First-principles data

Within r2SCAN+D3(BJ), a sheet of Ga2Se5 in C2/m (2 layers) is found to have a cleavage energy of 0.30 J m⁻².
Within r2SCAN+D3(BJ), a sheet of 2H-SnS2 in P-3m1 (2 layers) is found to have a cleavage energy of 0.30 J m⁻².
Within SevenNet-0+D3(BJ) (machine-learned potential), a 2D slab of CaS2C2O6F6 in #148 (1 monolayer) is found to have a cleavage energy of 0.14 J m⁻².
A 2D slab of InSbS3 in #12 (1 monolayer) was studied in rVV10, where its cleavage energy equals 0.34 J m⁻².